| Formula | System | Theory | Result |
|---|---|---|---|
| neutral Na atom interacting with a neutral Au atom in vacuum | lowest-energy state found, separate α and β spatial orbitals | scalar-relativistic r²SCAN | expectation value of the S² operator with the atoms 1.2 Å apart 0.76; expectation value of the S² operator with the atoms 1.3 Å apart 0.36; expectation value of the S² operator with the atoms 1.4 Å apart 0.00; expectation value of the S² operator with the atoms 1.5 Å apart 0.00; expectation value of the S² operator with the atoms 1.6 Å apart 0.00; expectation value of the S² operator with the atoms 1.8 Å apart 0.00 |
| neutral Cd atom interacting with a neutral Xe atom in vacuum | lowest-energy state found, separate α and β spatial orbitals | scalar-relativistic r²SCAN | expectation value of the S² operator with the atoms 1.4 Å apart 0.00; expectation value of the S² operator with the atoms 1.5 Å apart 0.00; expectation value of the S² operator with the atoms 1.6 Å apart 0.00; expectation value of the S² operator with the atoms 1.8 Å apart 0.00; expectation value of the S² operator with the atoms 2 Å apart 0.00; expectation value of the S² operator with the atoms 2.2 Å apart 0.00 |
| neutral F atom interacting with a neutral Sc atom in vacuum | lowest-energy state found, separate α and β spatial orbitals | scalar-relativistic r²SCAN | expectation value of the S² operator with the atoms 0.4 Å apart 2.00; expectation value of the S² operator with the atoms 0.45 Å apart 2.00; expectation value of the S² operator with the atoms 0.5 Å apart 2.54; expectation value of the S² operator with the atoms 0.6 Å apart 2.00; expectation value of the S² operator with the atoms 0.7 Å apart 2.00; expectation value of the S² operator with the atoms 0.8 Å apart 2.00 |
| neutral B atom interacting with a neutral Re atom in vacuum | lowest-energy state found, separate α and β spatial orbitals | scalar-relativistic r²SCAN | expectation value of the S² operator with the atoms 1.1 Å apart 2.35; expectation value of the S² operator with the atoms 1.2 Å apart 2.28; expectation value of the S² operator with the atoms 1.3 Å apart 2.40; expectation value of the S² operator with the atoms 1.4 Å apart 2.59; expectation value of the S² operator with the atoms 1.5 Å apart 2.76; expectation value of the S² operator with the atoms 1.6 Å apart 2.90 |
| an isolated pair of neutral Li and Si atoms | lowest electronic state found, spin-unrestricted | scalar-relativistic r²SCAN | expectation value of the S² operator with the atoms 0.05 Å apart 0.76; expectation value of the S² operator with the atoms 0.07 Å apart 0.76; expectation value of the S² operator with the atoms 0.1 Å apart 0.76; expectation value of the S² operator with the atoms 0.125 Å apart 0.76; expectation value of the S² operator with the atoms 0.15 Å apart 0.76; expectation value of the S² operator with the atoms 0.2 Å apart 0.76 |
| neutral Se atom interacting with a neutral In atom in vacuum | lowest-energy state found, separate α and β spatial orbitals | scalar-relativistic r²SCAN | expectation value of the S² operator with the atoms 0.3 Å apart 0.75; expectation value of the S² operator with the atoms 0.35 Å apart 0.75; expectation value of the S² operator with the atoms 0.45 Å apart 3.75; expectation value of the S² operator with the atoms 0.5 Å apart 0.82; expectation value of the S² operator with the atoms 0.6 Å apart 3.75; expectation value of the S² operator with the atoms 0.7 Å apart 0.76 |
| neutral As atom interacting with a neutral Au atom in vacuum | lowest-energy state found, separate α and β spatial orbitals | scalar-relativistic r²SCAN | expectation value of the S² operator with the atoms 0.35 Å apart 2.12; expectation value of the S² operator with the atoms 0.4 Å apart 0.00; expectation value of the S² operator with the atoms 0.45 Å apart 0.00; expectation value of the S² operator with the atoms 0.5 Å apart 0.00; expectation value of the S² operator with the atoms 0.6 Å apart 0.00; expectation value of the S² operator with the atoms 0.7 Å apart 0.00 |
| neutral P atom interacting with a neutral Ta atom in vacuum | lowest-energy state found, separate α and β spatial orbitals | scalar-relativistic r²SCAN | expectation value of the S² operator with the atoms 0.25 Å apart 0.00; expectation value of the S² operator with the atoms 0.3 Å apart 0.00; expectation value of the S² operator with the atoms 0.35 Å apart 0.00; expectation value of the S² operator with the atoms 0.4 Å apart 0.00; expectation value of the S² operator with the atoms 0.45 Å apart 2.00; expectation value of the S² operator with the atoms 0.5 Å apart 0.00 |
| neutral Cl atom interacting with a neutral Sb atom in vacuum | lowest-energy state found, separate α and β spatial orbitals | scalar-relativistic r²SCAN | expectation value of the S² operator with the atoms 2 Å apart 2.01; expectation value of the S² operator with the atoms 2.2 Å apart 2.01 |
| neutral Sr atom interacting with a neutral Ru atom in vacuum | lowest-energy state found, separate α and β spatial orbitals | scalar-relativistic r²SCAN | expectation value of the S² operator with the atoms 0.3 Å apart 0.00; expectation value of the S² operator with the atoms 0.35 Å apart 2.00; expectation value of the S² operator with the atoms 0.45 Å apart 0.82; expectation value of the S² operator with the atoms 0.5 Å apart 0.86; expectation value of the S² operator with the atoms 0.6 Å apart 0.37; expectation value of the S² operator with the atoms 0.7 Å apart 0.00 |
| neutral Mo atom interacting with a neutral Sb atom in vacuum | lowest-energy state found, separate α and β spatial orbitals | scalar-relativistic r²SCAN | expectation value of the S² operator with the atoms 0.8 Å apart 0.75; expectation value of the S² operator with the atoms 0.9 Å apart 0.75; expectation value of the S² operator with the atoms 1 Å apart 0.75; expectation value of the S² operator with the atoms 1.1 Å apart 0.75; expectation value of the S² operator with the atoms 1.2 Å apart 0.75; expectation value of the S² operator with the atoms 1.3 Å apart 0.75 |
| an isolated pair of neutral Mn and Bi atoms | lowest electronic state found, spin-unrestricted | scalar-relativistic r²SCAN | expectation value of the S² operator with the atoms 2.4 Å apart 7.01 |